First-principles data

We ran revTPSS on Ta₂O₅ (#65) (initial space group P2/m) (remark: doubtful: it includes the strain energy of another functional's geometry) and found that its E_form is -2.73 eV/atom. When Ta2O5 (phase not stated) is measured, the formation enthalpy is -2090 kJ/mol (298 K). When ZnCd₂CaTe₄ (#160) is calculated with DFT (LDA), the E_form is -0.60 eV/atom. When Ga₂Zn (#225) is calculated with r2SCAN+rVV10, the E_form is 0.05 eV/atom. We ran PET-OMAD-S (machine-learned potential) on Zr3MoSi2 (Cmmm) and found that its E_form is -0.55 eV/atom. We ran DFT (LDA) on GaCuZn₄As (#123) (remark: doubtful: it includes the strain energy of another functional's geometry) and found that its E_form is 0.09 eV/atom. We ran hybrid DFT (HSE06) on Fe₃Ti₂Y (#123) and found that its E_form is 0.31 eV/atom. We ran r2SCAN+rVV10 on Zr₂HfSe₃Te₃ (#156) (remark: doubtful: it includes the strain energy of another functional's geometry) and found that its E_form is -1.29 eV/atom. When BaSI (#71) is calculated with PET-MAD-S 1.6 (machine-learned potential), the E_form is -1.99 eV/atom. We ran PET-OMAD-S (machine-learned potential) on Ti5Ta (P-62m) and found that its E_form is 0.03 eV/atom. When InAu₂BaS₄ (#23) is calculated with DFT (PBEsol), the E_form is -0.76 eV/atom. We ran DFT (r2SCAN) on ordered InP₀.₁₂₅As₀.₈₇₅ (#160) and found that its E_form is -0.39 eV/atom. We ran hybrid DFT (HSE06) on VTaGe (#189) (remark: doubtful: it includes the strain energy of another functional's geometry) and found that its E_form is -0.57 eV/atom.